DFT results

HSE06 run on YRh5SnP2 (yttrium rhodium tin phosphide) (P4/mmm), neutral Rh-on-Sn antisite defect (Rh_{Sn}), 36-atom supercell finished: density of electronic states g(E) within roughly 0.4 eV on either side of the Fermi level = 0.441 states/eV per atom
r2SCAN run on ZrNi2Ge3 (zirconium nickel germanide) (I4/mmm) finished: density of electronic states g(E) within roughly 0.4 eV on either side of the Fermi level = 0.390 states/eV per atom
PBEsol run on Y5RuCu4 intermetallic (P4/mmm), (110)-oriented surface, film thickness 9.6 Å finished: work function Φ = 3.40 eV
HSE06 run on IrSn intermetallic (P-3m1) finished: density of electronic states g(E) within roughly 0.4 eV on either side of the Fermi level = 0.282 states/eV per atom
HSE06 run on Co5Si (cobalt silicide) (P4/mmm), (101)-oriented surface, film thickness 9.9 Å (remark: doubtful: the cells may be in different spin or electronic states, so their differences needn't come from the stated change) finished: work function Φ = 4.24 eV
r2SCAN+rVV10 run on BaMnAs2O8 (C2/m) (remark: not the ground state) finished: heat of formation = -1.99 eV per atom
HSE06 run on Co2Pd3Pt5Cu6 intermetallic (P1) (remark: doubtful: it includes the strain energy of another functional's geometry) finished: heat of formation = -0.17 eV per atom
PBEsol run on IrNi3Se8 (iridium nickel selenide) (P-3m1), atomically thin sheet, 3L finished: density of electronic states g(E) within roughly 0.2 eV on either side of the Fermi level = 0.410 states/eV per atom
PBEsol run on (11-20) wurtzite AlAs surface, film thickness 14.0 Å finished: ionization potential = 5.37 eV; vs experimental value: AlAs (F-43m): ionisation energy 6 eV
PBEsol run on Co4Ni3 intermetallic (P63/m), neutral Ni vacancy (V_{Ni}), 28-atom supercell finished: density of electronic states g(E) within roughly 0.4 eV on either side of the Fermi level = 1.057 states/eV per atom, near-E_F spin polarization = -62.18 %, maximum spin magnetic moment on a single atom = 1.728 μ_B
r2SCAN+rVV10+SOC run on Hf2Au2In (P42/mnm) (remark: doubtful: it includes the strain energy of another functional's geometry) finished: heat of formation = -0.57 eV per atom
HSE06 run on Hf2NbC3 (hafnium niobium carbide) (I4/mmm), (001)-oriented surface, film thickness 6.8 Å finished: calculated E_g = 0.00 eV
PBEsol run on Ba2AuN2 (C2/c) finished: lowest Γ-point phonon frequency excluding acoustic modes (imaginary reported as negative) = 16.97 cm-1
PBEsol run on Zr6CuTe2 (P-62m), (10-10) surface, 13.1 Å film finished: surface energy γ = 1.47 J/m²
PBEsol+DMFT run on Ta3Nb4CN6 (I4mm), O substituting for N (site 3 of 6), 16.7% O finished: largest local d moment surviving at long times in the paramagnet = 0.098 μ_B, maximum equal-time d-shell moment = 1.604 μ_B
PBEsol run on MgZr2Pt2 intermetallic (P4/mbm), neutral Zr vacancy (V_{Zr}), 30-atom supercell, referenced to the pure elements finished: formation energy = 3.61 eV
r2SCAN+D3(BJ) run on (110) NaBH3 surface (P-1), film thickness 11.2 Å finished: calculated E_g = 4.82 eV
PBEsol run on Zr3TiN (zirconium titanium nitride) (R-3m), substitutional Se on the N site (Se_{N}), substituted fraction x = 1/7 finished: density of electronic states g(E) within roughly 0.4 eV on either side of the Fermi level = 0.910 states/eV per atom
DD-RSH-CAM run on GdBiO3 (gadolinium bismuth oxide) (Cm), neutral Gd vacancy (V_{Gd}), 30-atom supercell finished: calculated HOMO-LUMO gap = 2.115 eV, net μ_spin per cell = 36 μ_B, maximum spin magnetic moment on a single atom = 6.980 μ_B
PBEsol run on GeSi9C2 (Pmm2), Pb substituting for Si (site 2 of 9), 1 in 36 finished: substitutional energy = 2.02 eV
PET-MAD-S 1.6 (machine-learned potential) run on Ta2Rh3 intermetallic (Fdd2), (010)-oriented surface, film thickness 13.1 Å finished: surface energy γ = 2.86 J/m²
r2SCAN run on HfNbTe4 (hafnium niobium telluride) (P-3m1), substitutional Al on the Nb site (Al_{Nb}), substituted fraction x = 1/4 finished: density of electronic states g(E) within roughly 0.4 eV on either side of the Fermi level = 0.390 states/eV per atom
HSE06 run on Ga3AlP3As (Pm), neutral P vacancy (V_{P}) (next to 4 Ga), 32-atom supercell, referenced to the pure elements (remark: doubtful: it includes the strain energy of another functional's geometry) finished: formation energy = 3.73 eV
r2SCAN run on rock salt YSe, substitutional Te on the Se site (Te_{Se}), substituted fraction x = 1/27 finished: a-axis length = 5.776 Å, average of the 6 shortest interatomic distances from the doping site = 3.032 Å, relative variation of the volume per atom = 0.846 %